DFT results

lead hexafluorozirconate in Fm-3m was studied in r2SCAN, where its calculated minimum vertical band gap in the presence of SOC equals 5.33 eV.
Within r2SCAN+rVV10, Sr(SeH)I in P63mc is found to have a Sr-site Vzz of 5.36 ×10²¹ V/m², an asymmetry parameter η of the Sr EFG tensor of 0.00, a magnitude of CQ(Sr) of 39.5 MHz, a highest Sr NQR frequency of 6.58 MHz, a H-site Vzz of 1.81 ×10²¹ V/m² and an asymmetry parameter η of the H EFG tensor of 0.00.
K2SrNb6F18 in R-3 was studied in r2SCAN, where its avg. Bader vol. (K) equals 20.2 Å³, its avg. Bader vol. (Sr) equals 17.4 Å³, its avg. Bader vol. (Nb) equals 12.3 Å³ and its avg. Bader vol. (F) equals 15.3 Å³.
C14H14O3 in P-1 was studied in r2SCAN+rVV10, where its avg. Bader vol. (C) equals 8.8 Å³, its avg. Bader vol. (H) equals 6.3 Å³ and its avg. Bader vol. (O) equals 16.9 Å³.
Y3Au4 in R-3 was studied in r2SCAN, where its unscreened Drude ħω_p equals 2.38 eV, its lowest volume plasmon energy Ep equals 12.28 eV, its plasmonic figure of merit −ε′/ε″ at 633 nm equals 0.86, its total solar absorptance of an opaque surface equals 36 %, its light transmittance τv of a 10 nm layer equals 42 % and its hyperbolic window width equals 0.00 eV.
Within r2SCAN, Ni8Pt3Ga in Cm is found to have an avg. Bader vol. (Ni) of 10.7 Å³, an avg. Bader vol. (Pt) of 16.5 Å³ and an avg. Bader vol. (Ga) of 10.9 Å³.
Within r2SCAN, ScFe2Ga2C in P4/mmm is found to have an intraband plasma frequency of 3.07 eV, a root mean square (RMS) electron velocity on the Fermi surface of 2.79 ×10⁵ m/s, a ρ0λ product of 16.9 ×10⁻¹⁶ Ω m², a lowest free-carrier plasma energy of 2.89 eV, a maximum plasma frequency of 3.15 eV and a ρλ along the most favorable axis of 15.8 ×10⁻¹⁶ Ω m².
Within r2SCAN+U, Rb2V4O9 in P42/m is found to have a magnitude of CQ(V) of 8.91 MHz and a highest V NQR frequency of 1.90 MHz.
Within r2SCAN, CaRuO4 in Pbcn is found to have an avg. Bader vol. (Ca) of 12.0 Å³, an avg. Bader vol. (Ru) of 9.8 Å³ and an avg. Bader vol. (O) of 14.3 Å³.
Within r2SCAN, V2Rh2Au in P4/mbm is found to have a V-site Vzz of 4.68 ×10²¹ V/m², an asymmetry parameter η of the V EFG tensor of 0.43, a magnitude of CQ(V) of 5.89 MHz, a highest V NQR frequency of 1.24 MHz, a Rh-site Vzz of -1.40 ×10²¹ V/m² and an asymmetry parameter η of the Rh EFG tensor of 0.62.
Within r2SCAN, V5Al2H2 in C2/m is found to have a maximum ρλ over the transport axes of 51.6 ×10⁻¹⁶ Ω m².
Within r2SCAN, YRhP in P213 is found to have an intraband plasma frequency of 1.10 eV, a root mean square (RMS) electron velocity on the Fermi surface of 2.15 ×10⁵ m/s and a ρ0λ product of 102 ×10⁻¹⁶ Ω m².
Within r2SCAN+rVV10, 121Sb Mössbauer spectroscopy of YZrSb in I4/mmm is found to have a Sb Mössbauer isomer shift with respect to InSb of 2.13 mm/s, an electric quadrupole interaction parameter eQV_zz for antimony of -1.00 mm/s, a Sb-site Vzz of 2.29 ×10²¹ V/m² and an asymmetry parameter η of the Sb EFG tensor of 0.00.
Within r2SCAN+U, Ca2NiIrO6 in C2/m is found to have a magnitude of CQ(Ni) of 2.07 MHz and a highest Ni NQR frequency of 1.09 MHz.
Tl2PbMnBr6 in R-3 was studied in r2SCAN+U+rVV10, where its effective mass of electrons in the (001) plane equals 0.78 m_0 and its electron effective mass along the c axis equals 0.64 m_0.
V3W2Ru in P4/mmm was studied in r2SCAN, where its mean Bader effective charge QB of V equals 0.87 e, its mean Bader effective charge QB of W equals -0.71 e and its mean Bader effective charge QB of Ru equals -1.17 e.
C14H10ClP in P21 was studied in r2SCAN+rVV10, where its electron effective mass at 3° from the a axis equals 1.7 m_0, its electron effective mass along [010] equals 3.6 m_0 and its electron effective mass at 3° from the normal to the ab plane equals 6.0 m_0.
Within r2SCAN+U+rVV10, CsErMnBr6 in P312 is found to have a formation enthalpy of -1.8 eV per atom.
Within r2SCAN, CsAmMo2O8 in Pccm is found to have a mh* along a of 23 m_0.
BaRh3Zn2 in P6/mmm was studied in r2SCAN, where its hyperbolic window width equals 0.00 eV and its average interband ε₂ between 800 and 2500 nm equals 50.
Within r2SCAN, CaAu2In in Fm-3m is found to have a formation enthalpy of -0.6 eV per atom.
Within r2SCAN, Ti5CuZn4 in Pmma is found to have a nearest-neighbour Ti–Cu distance of 2.65 angstrom and a nearest-neighbour Ti–Zn distance of 2.73 angstrom.
Pd6As2Se in C2/m was studied in r2SCAN, where its mean Bader effective charge QB of Pd equals -0.01 e, its mean Bader effective charge QB of As equals 0.20 e and its mean Bader effective charge QB of Se equals -0.31 e.
Within r2SCAN+rVV10, HfSe2 in R-3m is found to have a dE_g/dP of -120 meV/GPa, a calculated slope of Eg versus the natural logarithm of volume of 3.25 eV, a calculated slope of the minimum direct gap vs. ln(V/V0) of 0.84 eV and a bulk modulus −V(∂P/∂V) of 27.1 GPa.